Simulation summary

When HfSi7C8 (space group P3m1) is calculated with DFT (LDA), the direction-averaged hole mass mh (harmonic mean) is 0.880 mₑ. We ran DFT-PBE on an atomically thin sheet of In4TeSeS2 (uniaxial ΔL/L0 = -1% along the in-plane direction orthogonal to a shortest lattice vector) and found that its direction-averaged hole mass mh (harmonic mean) is 0.286 mₑ, its total energy per atom referenced to zero strain is 0.721 meV atom⁻¹ and its in-plane uniaxial stress (+ tensile, − compressive) is -0.466 N/m. When Sc2Ge2Te5 (space group P-3m1) is calculated with rev-vdW-DF2 (remark: doubtful), the direction-averaged hole mass mh (harmonic mean) is 0.628 mₑ. When InAl2PAs2 (space group I-4m2) (at p = 2 GPa) is calculated with DFT-PBE, the direction-averaged hole mass mh (harmonic mean) is 0.218 mₑ. We ran PBE+D3(BJ) on GeSi3O8 (space group P3) (-0.8% uniaxial strain along [0001]) and found that its direction-averaged hole mass mh (harmonic mean) is 1.924 mₑ. We ran PBE+D2 on paraelectric LiNbO3 and found that its direction-averaged hole mass mh (harmonic mean) is 1.838 mₑ. When MgCdZn2S4 (space group P3m1) (+1.5% uniaxial strain along [11-20], other dimensions held) is calculated with DFT-PBE, the direction-averaged hole mass mh (harmonic mean) is 0.522 mₑ, the total energy per atom referenced to zero strain is 1.153 meV atom⁻¹ and the uniaxial tensile stress (negative in compression) is 1.367 GPa. We ran DFT (LDA) on Ga4B3P7 (space group Cm) (-1.5% uniaxial deformation along [001]) (remark: doubtful) and found that its direction-averaged hole mass mh (harmonic mean) is 0.262 mₑ. When Ta2O5 (space group Cmmm) (+4.5% biaxial strain in the (001) plane) is calculated with DFT-PBE, the direction-averaged hole mass mh (harmonic mean) is 2.369 mₑ, the total energy per atom referenced to zero strain is 84.48 meV atom⁻¹ and the mean in-plane stress (negative in compression) is 19.23 GPa. When cubic AlLaO3 is calculated with r²SCAN+D3(BJ)-ATM+SOC (remark: doubtful), the direction-averaged hole mass mh (harmonic mean) is 0.910 mₑ. When Zn3TeO6 (space group R3) is calculated with DFT-PBEsol, the direction-averaged hole mass mh (harmonic mean) is 1.869 mₑ. We ran DFT-PBEsol on BaPbHfZrO6 (space group Pmmm) (remark: doubtful) and found that its direction-averaged hole mass mh (harmonic mean) is 1.633 mₑ. When Ba2S3 (space group I41md) is calculated with WC, the direction-averaged hole mass mh (harmonic mean) is 1.136 mₑ. We ran PBEsol+D3(BJ) on La4O3S3 (space group P2/m) (at p = 6 GPa) (remark: doubtful) and found that its direction-averaged hole mass mh (harmonic mean) is 0.601 mₑ. When vacancy-ordered double perovskite Cs2TeCl6 (space group Fm-3m) is calculated with revPBE, the direction-averaged hole mass mh (harmonic mean) is 2.246 mₑ. When Ag2AlGaTe4 (space group I-4) is calculated with DFT-PBEsol, the direction-averaged hole mass mh (harmonic mean) is 0.159 mₑ. When HfZrO4 (space group P-4m2) is calculated with rev-vdW-DF2 (remark: doubtful), the direction-averaged hole mass mh (harmonic mean) is 1.579 mₑ. We ran DFT-PBEsol on SiO2 (space group P6422) ((11-20) in-plane biaxial strain of -1.2%) (remark: doubtful) and found that its direction-averaged hole mass mh (harmonic mean) is 2.428 mₑ. We ran DFT (LDA) on MgCd3Se2Te2 (space group P3m1) and found that its direction-averaged hole mass mh (harmonic mean) is 0.266 mₑ. We ran LAK on Ga3PAs2 (space group I-4m2) and found that its direction-averaged hole mass mh (harmonic mean) is 0.172 mₑ. We ran SCAN on matlockite-type PbFI (remark: doubtful) and found that its direction-averaged hole mass mh (harmonic mean) is 0.822 mₑ. We ran DFT (LDA) on Sc2SbFeO6 (space group Cm) (remark: doubtful) and found that its direction-averaged hole mass mh (harmonic mean) is 1.476 mₑ. We ran GLLB-SC on GaAlO3 (space group R3) (remark: doubtful) and found that its direction-averaged hole mass mh (harmonic mean) is 2.527 mₑ. When HfZr2SiO8 (space group Cm) (fixed HfZr2TiO8 cell) is calculated with DFT-PBEsol (remark: doubtful), the direction-averaged hole mass mh (harmonic mean) is 7.657 mₑ. When TiO2 (space group Fd-3m) (-0.75% biaxial strain in the (110) plane) is calculated with GFN1-xTB (tight binding) (remark: doubtful), the direction-averaged hole mass mh (harmonic mean) is 2.265 mₑ. Experiment gives unstrained TiO2 (anatase, I41/amd) a hole mass of 0.8 m_e (298 K). We ran DFT (LDA) on Ta3VO10 (space group Pm) ((001) in-plane biaxial strain of +3.6%) (remark: doubtful) and found that its direction-averaged hole mass mh (harmonic mean) is 3.043 mₑ and its total energy per atom referenced to zero strain is 32.22 meV atom⁻¹. We ran LAK on Pb2SnTiO6 (space group R3m) and found that its direction-averaged hole mass mh (harmonic mean) is 0.836 mₑ and its E − E(P4/mmm) is -18.86 meV atom⁻¹. We ran DFT-PBEsol on thortveitite-type Zn2V2O7 (remark: doubtful) and found that its direction-averaged hole mass mh (harmonic mean) is 2.395 mₑ. When HfWO5 (space group Pmc21) is calculated with DFT-PBE (remark: doubtful), the direction-averaged hole mass mh (harmonic mean) is 5.573 mₑ. We ran LAK on SrCaAsI (space group Pmm2) (+1% equibiaxial strain in (001), other strain components zero) and found that its direction-averaged hole mass mh (harmonic mean) is 0.932 mₑ. When ZrTi3O8 (space group P2/m) (+3% equibiaxial strain in (100), other strain components zero) is calculated with DFT-PBEsol, the direction-averaged hole mass mh (harmonic mean) is 2.248 mₑ. We ran DFT-PBE on Ge2Ga2O5 (space group P-3m1) and found that its direction-averaged hole mass mh (harmonic mean) is 1.093 mₑ.